DFT results

crystal  case  theory  remark  reverse barrier (from the adsorbed products) [eV]
Cl-covered Si(001)-2×1 with rebonded SB steps  reaction PH3(g) + Cl* → PH2* + HCl(g) (exchange with a surface group; the two bonds swap partners) at a surface Si atom that is rebonded to a step, 4.73 nm² cell  ωB97M-V//r²SCAN+rVV10  not checked against measurements; a higher saddle may lie on the way; the saddle covers only a later part of the step; the saddle covers only part of the step  0.28
SiO$_{2}$(101) surface in the α-cristobalite phase with a silanol number of 4.9 OH/nm² (single silanols)  etch step (*CH2)2(*O)SiF + HF(g) + H2O(g) → (*CH2)2SiF2 + *OH + H2O(g) (HF breaking the Si-O back bond, with H2O as the proton's relay; CH2 in place of two of the site's O neighbours), periodic slab with a lateral area of 1.63 nm²  HSE06-D3(BJ)//r²SCAN+rVV10  r2SCAN+rVV10 missed its lab check on barriers; a higher saddle may lie on the way; a lower path may exist; the saddle covers only a later part of the step; the saddle covers only part of the step  1.75